{"compound": "removal of one bromine atom from an isolated LaBr₂ molecule to leave LaBr", "method": "PBE0-D3(BJ)//ωB97X-D3(BJ)", "remark": "not checked against measurements; a ground state's spin is unsure", "bond dissociation energy at 0 K [eV]": 4.57}
{"compound": "reaction HfF₄(OH₂)(g) → HfF₄(g) + H₂O(g)", "method": "B2GP-PLYP-D3(BJ)//ωB97X-D3(BJ)", "remark": "not checked against measurements", "bond dissociation energy at 0 K [eV]": 0.76}